Calculated properties

| formula | symmetry | functional | result |
|---|---|---|---|
| ScIn(PO₄)₂ | No. 119 | DFT (r2SCAN) | P 3p orbital occupancy per atom 1.0; P 3p-band center vs. VBM (occupied states) -5.09 eV; O 2p orbital occupancy per atom 5.0; O 2p-band center vs. VBM (occupied states) -2.75 eV |
| KAg₂SbBr₆ | No. 146 | r2SCAN+rVV10 | splitting of the top two valence bands 0.00 eV |
| Zr5Nb | P-62m | DFT (r2SCAN) | CIELAB lightness 84; redness (a*) -1; color parameter b* 2; C* (CIELAB color) 2 |
| ZrSnO₄ | No. 15 | DFT (r2SCAN) | DOS effective mass md* of the conduction band 0.77 m_e; effective conduction band density of states (300 K) 1.7e+19 per cm³; energy distance from the lowest conduction band to the next 0.20 eV; mh* 3.0 m_e; hole DOS effective mass 4.0 m_e; 300 K effective density of valence-band states NV 2e+20 per cm³ |
| V₂IrN | No. 160 | DFT (r2SCAN) | G-modulus 153 GPa; Young's modulus of elasticity 394 GPa; Poisson ratio 0.28; ρ_calc 11.4 g/cc; bulk modulus (K) 304 GPa; universal anisotropy index A^U 0.26 |
| Ce₃CBi | No. 221 | DFT (r2SCAN) | Bader partial charge averaged over Ce sites 1.25 e; Bader partial charge averaged over C sites -1.96 e; Bader partial charge averaged over Bi sites -1.78 e |
| RhIrPt₂ | No. 119 | DFT (r2SCAN) | Rh 4d orbital occupancy per atom 8.2; centroid of the occupied Rh 4d PDOS (EF = 0) -3.05 eV; Ir 5d orbital occupancy per atom 7.8; centroid of the occupied Ir 5d PDOS (EF = 0) -3.46 eV; Pt 5d orbital occupancy per atom 8.8; centroid of the occupied Pt 5d PDOS (EF = 0) -3.97 eV |
| Mn₂₁Si₂C₆ | No. 146 | DFT (r2SCAN) | ωp 1.01 eV; root mean square (RMS) electron velocity on the Fermi surface 0.87 ×10⁵ m/s; ρ0 × λ 45.7 ×10⁻¹⁶ Ω m²; minimum unscreened plasma frequency 0.99 eV; maximum Drude plasma frequency 1.06 eV; resistivity–mean free path product along the best axis 41.7 ×10⁻¹⁶ Ω m² |
| Ta3Te2S4 | P3m1 | r2SCAN+rVV10 | net spin moment 0.05 μB per atom |
| GdYBr₃ | No. 12 | r2SCAN+rVV10 | mean Gd spin moment together with the spin it induces in its surroundings 7 μ_B |
| Rb₂TcCl₄F₂ | No. 12 | hybrid DFT (HSE06) | theoretical energy gap 3.22 eV |
| CaMgRhIn₃ | No. 51 | DFT (r2SCAN) | reflectivity at 450 nm 59 %; reflectivity at 550 nm 61 %; reflectivity at 633 nm 60 %; reflectivity at 650 nm 60 % |
| KNa₂UBr₆ | No. 146 | r2SCAN+U | K 3p orbital occupancy per atom 6.0; K 3p-band center vs. VBM (occupied states) -13.97 eV; U 6d orbital occupancy per atom 1.7; U 5f orbital occupancy per atom 3.2; U 5f-band center vs. VBM (occupied states) -0.07 eV; Br 4p orbital occupancy per atom 5.5 |
| CuPt-ordered In2SbAs | R3m | r2SCAN+rVV10 | reflectivity at 450 nm 38 %; reflectivity at 550 nm 39 %; reflectivity at 633 nm 42 %; reflectivity at 650 nm 43 % |
| Ti₂Te₂S | No. 11 | DFT (r2SCAN) | Ti 3d orbital occupancy per atom 2.8; centroid of the occupied Ti 3d PDOS (EF = 0) -2.37 eV; Te 5s orbital occupancy per atom 1.8; centroid of the occupied Te 5s PDOS (EF = 0) -11.54 eV; Te 5p orbital occupancy per atom 4.4; centroid of the occupied Te 5p PDOS (EF = 0) -3.13 eV |
| Sr₄LaMn₅O₁₃ | No. 6 | r2SCAN+U | net spin moment 0.00 μB per atom |
| YZr₈ | No. 139 | DFT (r2SCAN) | bulk elastic modulus 77 GPa |
| Ba₂Cu₂Zn₃ | No. 12 | DFT (r2SCAN) | heat of formation -0.13 eV/atom |
| PtAu2Zn2 | Cmmm | DFT (r2SCAN) | average Bader volume per Pt atom 18.4 Å³; average Bader volume per Au atom 19.8 Å³; average Bader volume per Zn atom 10.6 Å³ |
| ZrSn₂Cl₈ | No. 12 | r2SCAN+rVV10 | effective mass of electrons at an angle of 27° to [101] 0.54 m_e; effective mass of electrons at an angle of 9° to [101̄] 3.5 m_e; electron effective mass along [010] 3.8 m_e |
| La₅Y₂Mg | No. 42 | DFT (r2SCAN) | log-log slope of magnetic moment versus volume 8.11; bulk modulus (K) 27.7 GPa |
| Ra₂NiNpO₆ | No. 225 | r2SCAN+U shifted to the HSE06 gap | optical absorption edge at 10 μm⁻¹ (direct transitions only) 4.14 eV; 589 nm absorption coefficient due to k-conserving transitions 0.00 per μm; ideal solar cell efficiency η (thickness L = 0.5 μm, direct absorption) 0.7 % |
| Dy₂Te₅O₁₃ | No. 2 | r2SCAN+rVV10 | O 2p orbital occupancy per atom 5.0; O 2p-band center vs. VBM (occupied states) -2.67 eV |
| Ba₂Ag₃AuIn₄ | No. 115 | DFT (r2SCAN) | barium electric field gradient (Vzz) 0.59 ×10²¹ V/m²; Ba quadrupolar asymmetry parameter ηQ 0.72; magnitude of e²qQ/h at the Ba site 3.36 MHz; max. NQR freq. (Ba) 1.82 MHz |